[GLLB-SC] Mg4SSeTe2 [Pm, no. 6]: mean electron effective mass = 0.27 electron masses
[MACE-MPA-0+D3(BJ) (machine-learned potential)] GaScO3 [P3m1, no. 156]: bulk modulus = 87 GPa